{"formula": "Mg2Ni3In3", "sg": "P63/mcm, #193", "case": "substitutional germanium on the indium site, 1-in-12 replacement", "xc": "LDA", "average DOS within approximately ±0.4 eV of the Fermi level [states/eV per atom]": 0.383}